Computed values

crystal & space group & case & theory & remark & result \\
\hline
bilayer of GaSe-type GaInS2 (S-Ga-In-S from the bottom) on HfSe2 in AbC BccB stacking & - & bottom-up stacking notation, uppercase anions, strained into a commensurate 1×1 cell & rev-vdW-DF2 & not checked against measurements; sensitive to the choice of valence shells & energy relative to AbC AbbA stacking 21.06 meV per unit cell; interlayer distance between facing atomic planes 3.160 Å \\
aminated m-HfO2(001) bearing 3.8 μ-NH2 and 3.8 μ-OH per nm² & - & recoil ejection of Hf(NH2) from the surface, 14.65 eV recoil along the outward surface normal applied to Hf(NH2) as a unit, bridging ligands included, 5 Hf-O and 1 N-Hf surface bonds, Hf 2.15 Å beneath the topmost atom, 1.06 nm² supercell, T = 0 K, single MD trajectory, fragment taken as the kicked atoms with any ligands carried along, less any that detached & r²SCAN molecular dynamics & may be off, as the trajectory didn't conserve energy well & surface-normal kinetic energy of the escaping fragment at 14.8 fs 12.34 eV; surface-normal kinetic energy of the escaping fragment at 29.8 fs 9.66 eV; surface-normal kinetic energy of the escaping fragment at 46.3 fs 7.39 eV; surface-normal kinetic energy of the escaping fragment at 65.8 fs 5.17 eV; surface-normal kinetic energy of the escaping fragment at 92.8 fs 2.53 eV; surface-normal kinetic energy of the escaping fragment at 128.8 fs 1.37 eV \\
w-aluminium nitride & - & substitutional Sb impurity at the N site, net spin moment: 2 μB for charge +2, 1 μB for charge +1 & DFT-HSE06 & the spin is unsure; such values missed their lab check & photoluminescence linewidth at 0 K for recombination of a conduction-band electron with the defect in charge state +2 0.50 eV; PL band width W(0 K) for hole capture by the +1 state 0.48 eV \\
Si-Si bond oxidation step with ClO⁻(aq) for Si(OH)F-Si on a (100)-like edge of a ten-atom cage cluster cut from bulk Si and terminated with H & - & 3 additional explicit water molecules, 1 M etchant, stepwise oxidation & ωB97M-V/SMD//B3LYP-D4 & this method missed its lab check; no saddle was found, so a constrained structure stands in for it & electronic energy of TS1 (Si–O bond formation) relative to the isolated reactants -53.5 kJ mol⁻¹ \\
Ru2Al3 & I4/mmm & vacancy-mediated Au diffusion, substituting for Ru, as a complex with a vacant Ru site & RPBE on r²SCAN geometries & the same calculation in r2SCAN missed its lab check; an upper bound & activation energy for diffusion with a frozen-in vacancy concentration 2.91 eV \\
α-gallium mononitride & - & substitutional P impurity at the N site complexed with a substitutional Mn impurity at the Ga site, charge 0, spin 2, about C3v symmetry, nucleus: N with 4 Ga at 1.98 to 2.01 Å, 2.65 Å from the atom with the most spin & DD-PBE0 on HSE06 geometries & - & a_iso(¹⁴N) 0.99 MHz; axial part b of the ¹⁴N hyperfine interaction (A∥ = a_iso + 2b) 0.21 MHz; ¹⁴N quadrupole coupling constant e²qQ/h 0.49 MHz; local spin population from Voronoi analysis 0.011 electrons \\
α-cristobalite SiO2(101) with 4.9 single silanols per nm² & - & O atom (in H3O2Si; bonded to O and Si) of the adsorbed product of the step O-SiH3* + H2O2 → O-SiH2(OOH)* + H2 (earlier: SiH3(NiPr2) binds at O-H and loses NiPr2 as HNiPr2), coverage 0.61 per nm² & PBEsol ΔSCF on r²SCAN+rVV10 geometries & not checked against measurements; the product may have lower forms; less sure, as electrons probably drifted into a level that the hole pulls down & O 1s core-level shift with respect to O bound to H and another O in gaseous H2O2 -1.76 eV \\
gas-phase ligand exchange Rh(Me-amd)(CO)2 + Si2H6 → RhH(CO)2 + CH3NC(CH3)N(CH3)SiH2SiH3 & - & Me-amd: N,N'-dimethylacetamidinate & ωB97X-D3(BJ) & - & reaction entropy ΔSr (298 K, 1 bar) 31.5 J/(mol K); zero-point vibrational energy contribution to the heat of reaction 0.1 kJ mol⁻¹ \\
single Bi adatom at a type-A step edge (square microfacet) of Al(111) & - & - & transition-state theory on r²SCAN+rVV10 & this method missed its lab check on barriers; the prefactor is assumed, and may be tenfold off & frequency per pathway of exchange descent at the step edge at 25 °C 32000 s⁻¹; frequency per pathway of exchange descent at the step edge at 100 °C 1.1e+06 s⁻¹; frequency per pathway of exchange descent at the step edge at 250 °C 6.2e+07 s⁻¹; frequency per pathway of exchange descent at the step edge at 400 °C 5.8e+08 s⁻¹ \\
hydroxylated hexagonal La2O3(0001), with 10.0 OH per nm² & - & surface O atom (bonded to 2 La, and to Zr of the adsorbate; 0.2 Å below the adsorbate-free surface's top heavy atom) beside the adsorbed product of the step O-Zr(NMe2)3* + H2O → O-Zr(NMe2)2(OH)* + HNMe2 (earlier: Zr(NMe2)4 binds at O-H and loses NMe2 as HNMe2), coverage 0.83 per nm² & r²SCAN on r²SCAN+rVV10 geometries & one of several forms of this termination; the surface is metastable, as it has a lower form; the product may have lower forms & atoms-in-molecules (AIM) charge on O in the ground state -1.31 e \\
clean NiSi(010) (Pnma setting, b the shortest axis) & - & Si atom (bonded to 3 H and N, and to 2 Ni of the surface) of intact adsorbed SiH3(NEt2), at a coverage of 0.89/nm² & PBEsol ΔSCF on r²SCAN+rVV10 geometries & its lab check passed, but had no case like this; the thin slab distorts; the surface is metastable, as it has a lower form & Si 2p3/2 core-level binding energy relative to EF (calibrated against one experimental peak) 100.99 eV; Si 2p3/2 relative binding energy (substrate line set to zero) 1.23 eV \\
initially clean rutile SnO2(110) with 3.1 adsorbed HBr molecules per nm² & - & 1.29 nm² slab cell & r²SCAN+rVV10 & sensitive to the slab's thickness & ΔV_vac relative to the unmodified surface, referenced to the bulk-like potential in the slab interior -0.11 eV \\
lone Cs atom on a substrate-free pristine InSe single layer & - & - & rev-vdW-DF2 on r²SCAN+rVV10 geometries & the same calculation in r2SCAN+rVV10 missed its lab check; may not be converged & E_sheet + E_free atom − E_sheet+atom at the most stable site 1.91 eV; transition-state energy for penetration relative to the free atom 1.09 eV \\
a Ga vacancy with added H near the interface of SiO2 on the polar faces of GaN & - & 3.3 Å into the GaN from interface 1, the Ga face, (0001), of GaN against SiO2 & DFT-r2SCAN & one site in one model; one charge is only metastable; the defect moves or rebonds away from this site; an unsure charge correction; the same calculation in HSE06 missed its lab check & thermodynamic charge-state transition energy (+4/0) from the valence band top of GaN -0.15 eV \\
zinc-blende GaAs & F-43m & N on As's site next to Zn on Ga's site, charge -1, atom: Zn with 1 N at 2.12 Å and 3 As at 2.51 Å, part of the defect & r²SCAN ΔSCF & such values missed their lab check, which had only other elements; one k-point can split like atoms by about 0.3 eV & Zn 2p core-level binding energy shift relative to substitutional Zn on the Ga site in charge state -1 0.20 eV; Zn 2p BE shift due to initial-state effects, relative to the Zn-on-Ga defect at q = -1 -0.08 eV; final-state component of the Zn 2p CLS (vs. Zn_Ga with q = -1) 0.28 eV \\
the aqueous cleavage of the Ge-Ge bond of Ge(GeH3)2(OH)-GeH3 (a cluster model of germanium) by HF2⁻ with NH4⁺ & - & 3 further explicit waters, etchant at 1 mol/L, its parts already together, direct path with no adduct & ωB97M-V/SMD//B3LYP-D4 & this method missed its lab check; the change with temperature is unreliable; ωB97M-V's barriers for Ge and SiGe are far above those from measured etch rates & overall free-energy barrier ΔG‡ (80 °C, largest climb from the reactants or any earlier minimum) 138.9 kJ mol⁻¹; base-10 logarithm of the per-bond Eyring rate in s⁻¹ at 80 °C and a pre-associated etchant concentration of 1 mol L⁻¹ -7.7 \\
amorphous In-Ga-Zn oxide (In:Ga:Zn = 5:1:6) & - & O atom (bonded to 2 In and 1 Zn; 3.76 Å from the defect) at an O vacancy (charge 0; the missing O was bonded to 3 In and 1 Zn; nearest metals Zn at 1.6 Å, In at 2.1 Å, In at 2.3 Å, In at 2.8 Å and In at 2.9 Å) & DFT-r2SCAN & such values missed their lab check; a learned potential made the glass & C_Q(¹⁷O) 5.42 MHz; EFG tensor asymmetry 0.25 \\
amorphous In-Ga-Zn oxide (In:Ga:Zn = 1:1:4) & - & Zn atom (neighbours O at 1.96, 1.97 and 2.04 Å; H at 1.59 Å; nearest metal Zn at 3.02 Å; 1.59 Å from the defect) at interstitial H (charge -1; as H on metal; nearest metals Zn at 1.6 Å, Ga at 2.2 Å, Ga at 2.6 Å, Ga at 3.0 Å and Zn at 3.1 Å) & DFT-r2SCAN & such values missed their lab check; a learned potential made the glass; usually not the lowest form at this charge; includes a lasting rearrangement of the glass & ⁶⁷Zn quadrupole coupling C_Q (eQV_zz/h) -20.0 MHz; EFG tensor asymmetry 0.28 \\
Nb4N3 & I4/mmm & substitutional Ir impurity at the N site, lowest of the nonequivalent sites, elemental-reference or zero-vacancy-energy bounds for the rich limits, equilibrium with other compounds disregarded & RPBE on r²SCAN geometries & not checked against measurements & heat of solution of bulk iridium at the Nb-rich limit 4.32 eV; heat of solution of bulk iridium at the N-rich limit 6.15 eV \\
surface reaction Si3H8(ad) → SiH3SiH2SiH2(ad) + H(ad) on the Si termination of C54-TiSi2(111) in the presence of 15.4 preadsorbed F atoms per nm² & - & slab cell with a surface area of 1.36 nm² & harmonic transition-state theory on optB88-vdW//rev-vdW-DF2 & the same calculation in rev-vdW-DF2 missed its lab check on clean surfaces' barriers; the surface itself rearranges; the layer rearranges into a lower form than its reference; an adsorbed state may be short-lived; it may split as it lands; the layer has a lower arrangement that the search missed; counts from the reactant's rearranged layer; may include a further rebuilding of the surface & log10 k_fwd (s⁻¹) at 200 °C -3.8; log10 k_fwd (s⁻¹) at 300 °C -1.2; log10 k_fwd (s⁻¹) at 400 °C 0.7 \\
alpha-quartz GeO2 & P3121 & Cd on Ge's site & G0W0@r²SCAN + r²SCAN relaxation energies & not converged with the cell's size; the host's gap may be too narrow; the carriers probably lie mostly on the host's atoms; not checked against measurements & (3+/2+) charge transition level above the VBM 1.48 eV \\
amorphous In-Zn oxide (In:Zn = 1:5) & - & Zn atom (bonded to 4 O at 1.92 to 2.01 Å), defect-free, quenched sample 3 & DFT-r2SCAN & such values missed their lab check; a learned potential made the glass; the sign means little, as η is near 1 & ⁶⁷Zn quadrupole coupling C_Q (eQV_zz/h) 14.7 MHz; EFG tensor asymmetry 0.99 \\
perovskite BaTiO3 with 2 Ba replaced by La and 2 Ti by Ga in a supercell of 8 formula units & - & one SQS model, zero stress, Cm phase, pseudocubic setting a ≤ b ≤ c, monodomain state at 0 K, mechanically clamped & r²SCAN+rVV10 with PBEsol's Born charges and ε∞ & this method missed its lab check; seems to include a switch that may be irreversible; the cell is polar, so this may be a frozen ferroelectric's response & effective dielectric constant along the a axis over a ±1 MV/cm field range 183; field-induced polarization along a at 1 MV/cm (stiffer sense) 9.49 μC/cm²; stored energy density ∫E dP from 0 to 1 MV/cm along a, in the stiffer sense 3.86 J/cm³; field-induced polarization along a at 1 MV/cm (softer sense) 22.76 μC/cm²; energy storage density at 1 MV/cm along the a axis, in the softer sense 3.80 J/cm³ \\
rutile GeO2 (P42/mnm) with Cl on 1.04% of the O sites (7.5×10²⁰ cm⁻³) & - & periodic array of neutral dopants, at the undoped r2SCAN lattice, no spin-orbit coupling & TASK on r²SCAN geometries & not checked against measurements & VBM energy of the doped crystal relative to the pristine VBM, after alignment at the host cores -0.015 eV; Bloch spectral weight of the VB edge 98 %; percentage contribution of chlorine to the valence band maximum (VBM) 0.7 %; conduction-band shift ΔEc relative to the undoped crystal, aligned at the host cores -0.036 eV; fraction of spectral weight preserved at the conduction band edge 98 %; proportion of the CBM wavefunction residing on Cl 0.8 % \\